- 4H-SiC, point defect Au_{Si}, 4H polytype, hexagonal (h) Si site, neutral, 3 unpaired electrons, 1e20 defects/cm³, averaged over directions: PBEsol (partly with r²SCAN force constants) + T-matrix and Boltzmann transport (remark: the same calculation in r2SCAN missed its lab check; leaves out scattering by the defect's spin or reorientation; from a small supercell, whose images affect the defect strongly) lattice thermal conductivity at 300 K with defect scattering from the mass difference only 130 W m-1 K-1, lattice thermal conductivity κL at 300 K including only the force-constant perturbation of the defect 254 W m-1 K-1